DFT results

* orthorhombic Cu3TaTi2 in Pmmm: r²SCAN computed E_g 0.00 eV
* tetragonal P3Y2Zr in I4/mmm, (001)-plane biaxial strain: +0.5%: r2SCAN+SOC computed E_g 0.00 eV
* monoclinic Ag2SSe in Cm: r2SCAN-L computed E_g 0.00 eV
* Sc2GaN3 in I4/mmm, +2% biaxial strain in the (001) plane: DD-RSH-CAM computed E_g 1.77 eV